low-cristobalite SiO2(101) (single-silanol coverage: 4.9 nm⁻²), band of the symmetric C-H stretch of CH3 bonded to Al (3 modes per cell) at the reacting site after the step O-SiMe3* + [AlMe2(OiPr)]2 → O-Al2Me3(OiPr)2* + SiMe4 (earlier: SiMe3(NMe2) binds at O-H and loses NMe2 as HNMe2), cell area 1.6 nm² | r2SCAN+rVV10 (remark: such values missed their lab check in r2SCAN+rVV10; the product may have lower forms) | ω_harm (intensity-weighted mean): 2985 cm⁻¹ | anharmonic frequency (Morse estimate): 2856 cm⁻¹ | harmonic frequency of the deuterated isotopologue (D replacing H): 2144 cm⁻¹
clean GaN(10-10), band of the O-H stretch of weakly hydrogen-bonded OH bonded to Ga (one mode per cell) at the reacting site after the step H2O(g) → OH* + H* (at two bonded surface atoms (bare Ga and bare N)), 1.3 nm² cell | r2SCAN+rVV10 (remark: the product may have lower forms) | harmonic frequency: 3751 cm⁻¹ | harmonic frequency of the deuterated isotopologue (D replacing H): 2731 cm⁻¹
indium phosphide, complex of a Mg-for-In substitution and a P antisite on the In site, charge +1, Cs symmetry, local vibrational mode: the 2nd highest of 12 found about its light atoms | r²SCAN (remark: further local modes may be missing) | harmonic vibrational frequency: 380 cm⁻¹ | ω_harm (64-site cell, 1 k-point): 382 cm⁻¹ | ω_harm (²⁶Mg substituted for ²⁴Mg at the defect Mg): 379 cm⁻¹
4H-silicon carbide (space group P6_3mc, No. 186), complex of a B-for-Si substitution and a Ga-for-Si substitution, 4H polytype, charge 0, C1 symmetry, local vibrational mode: the 2nd highest of 2, mostly of atoms other than the defect's B, in a phonon gap | r²SCAN (remark: its lab check passed, but had no case like this) | harmonic vibrational frequency: 691 cm⁻¹ | harmonic local-mode frequency with boron-10 substituted for the defect's boron-11 atom: 693 cm⁻¹
β-phase Si3N4 (0001) surface with areal densities of 6.0 NH2/nm² and 6.0 NH/nm², band of the rock of CH3 bonded to C (mixed with the skeletal bend at Mo bonded to four N; the 4th highest in wavenumber of 4 such; one mode per cell) at the reacting site after the step N-H* + Mo(NtBu)2(NMe2)2 → N-Mo(NtBu)2(NMe2)* + HNMe2, cell area 1.5 nm² | r2SCAN+rVV10 (remark: such values missed their lab check in r2SCAN+rVV10; the product may have lower forms; less sure, as it couples to atoms that were held) | harmonic frequency: 314 cm⁻¹ | harmonic frequency of the deuterated isotopologue (D replacing H): 278 cm⁻¹
aluminum nitride, complex of interstitial H and the N self-interstitial, charge +1, C1 symmetry, local vibrational mode: the highest of 4, mainly a stretch of N-H | r²SCAN | harmonic vibrational frequency: 3171 cm⁻¹ | harmonic LVM frequency ω after D-for-H substitution at the defect: 2312 cm⁻¹ | harmonic frequency ω with nitrogen-15 substituted for the defect's nitrogen-14 atom: 3164 cm⁻¹
otherwise H-covered Si(001)-2×1, band of the scissor of GeH2 bonded to Ge and Si (one mode per cell) at the reacting site after the step Ge2H6(g) → Ge2H5* + H* (at the two atoms of one dimer (bare Si and bare Si)), 2.4 nm² cell | r2SCAN+rVV10 (remark: the product may have lower forms) | harmonic frequency: 858 cm⁻¹ | harmonic frequency of the deuterated isotopologue (D replacing H): 611 cm⁻¹
amorphous InGaZnO4 with 6.9 OH/nm², band of the Si-H stretch of SiH3 bonded to O (the highest in wavenumber of 3 such; one mode per cell) at the reacting site before the step O-SiH3* + H2O → O-SiH2(OH)* + H2 (earlier: SiH3(NiPr2) binds at O-H and loses NiPr2 as HNiPr2), cell area 1.2 nm² | r2SCAN+rVV10 (remark: such values missed their lab check in r2SCAN+rVV10; one small patch, and a learned potential made the glass) | harmonic frequency: 2231 cm⁻¹ | anharmonic frequency (Morse estimate): 2153 cm⁻¹ | harmonic frequency of the deuterated isotopologue (D replacing H): 1606 cm⁻¹
bixbyite In2O3 (space group Ia-3), C on O's site next to Ti on In's site, charge +1, C1 symmetry, local vibrational mode: the 2nd highest of 2 | HSE06 at r2SCAN's lattice (remark: its lab check passed, but had no case like this) | harmonic vibrational frequency: 718 cm⁻¹
Ru(0001) covered by a quarter monolayer of hcp-hollow O in a (2×2) structure, band of the umbrella of CH3 bonded to N (mixed with the antisymmetric deformation of CH3 bonded to N; one mode per cell) at the reacting site after the step SiMe3(NMe2) → SiMe3* + NMe2*, cell area 1.0 nm² | rev-vdW-DF2 (remark: such values missed their lab check in r2SCAN+rVV10; the product may have lower forms) | harmonic frequency: 1377 cm⁻¹
hydroxylated (-111) face of monoclinic-phase HfO2 with singly coordinated OH at 2.3 nm⁻² and bridging OH at 2.3 nm⁻², band of the Si-O stretch of O bonded to Hf and Si (one mode per cell) at the reacting site after the step O-H* + SiMe3Cl → O-SiMe3* + HCl, cell area 1.3 nm² | r2SCAN+rVV10 (remark: such values missed their lab check in r2SCAN+rVV10; the product may have lower forms) | harmonic frequency: 953 cm⁻¹ | harmonic frequency of the deuterated isotopologue (D replacing H): 949 cm⁻¹
theta-alumina (space group C2/m, No. 12), complex of a Ga-for-Al substitution and interstitial H, charge -1, C1 symmetry, local vibrational mode: the 3rd highest of 3, a bend or wag of H across its bonds to Al and Al | r²SCAN | harmonic vibrational frequency: 1243 cm⁻¹
bare Ir(111), band of the umbrella of CH3 bonded to C (2 modes per cell) at the reacting site before the step ZnEt* → Zn* + Et* (earlier: ZnEt2 dissociates at its bond to Et), 1.0 nm² cell | r2SCAN+rVV10 (remark: such values missed their lab check in r2SCAN+rVV10; noisy force constants) | ω_harm (intensity-weighted mean): 1387 cm⁻¹ | harmonic frequency of the deuterated isotopologue (D replacing H): 1055 cm⁻¹
2H-tungsten diselenide (space group P6_3/mmc, No. 194), complex of an O-for-Se substitution and the W vacancy, 2H polytype, at the measured lattice, charge -3, Cs symmetry, local vibrational mode: the highest of 4 | RPBE | harmonic vibrational frequency: 580 cm⁻¹
bare monoclinic ZrO2(-111), band of the umbrella of CH3 bonded to N (mixed with the antisymmetric deformation of CH3 bonded to N; antisymmetric deformation of CH3 bonded to Si; 2 modes per cell) at the reacting site after the step SiMe3(NMe2) → SiMe3* + NMe2*, 1.3 nm² cell | rev-vdW-DF2 (remark: such values missed their lab check in r2SCAN+rVV10; the product may have lower forms) | ω_harm (intensity-weighted mean): 1394 cm⁻¹
Si0.5Ge0.5(100) with each dimer bearing OH at its Si end and H at its Ge end, on alternating sides from dimer to dimer along the row, band of the symmetric N-C stretch of CH3 bonded to N (3 modes per cell) at the reacting site after the step O-H* + Hf(NMe2)4 → O-Hf(NMe2)3* + HNMe2, cell area 1.2 nm² | rev-vdW-DF2 (remark: one random arrangement of the alloy; the product may have lower forms) | ω_harm (intensity-weighted mean): 937 cm⁻¹
bare Rh(111), band of the antisymmetric Hf-Cl stretch of Cl bonded to Hf and Rh (one mode per cell) at the reacting site after the step HfCl4 → HfCl3* + Cl*, 1.0 nm² cell | rev-vdW-DF2 (remark: such values missed their lab check in r2SCAN+rVV10; the product may have lower forms) | harmonic frequency: 314 cm⁻¹
adsorbate-free Mo(110), band of the in-plane vibration of H bonded to three Mo (the lower in wavenumber of 2 such; one mode per cell) at the reacting site after the step NMe2* → MeN=CH2* + H* (earlier: NMe2 is adsorbed alone), cell area 1.1 nm² | rev-vdW-DF2 (remark: such values missed their lab check in r2SCAN+rVV10; the product may have lower forms) | harmonic frequency: 714 cm⁻¹
cubic yttrium oxide, complex of a N-for-O substitution and interstitial H, charge 0, C1 symmetry, local vibrational mode: the 3rd highest of 3, a bend or wag of H across its bond to N | PBEsol at r2SCAN's lattice | harmonic vibrational frequency: 700 cm⁻¹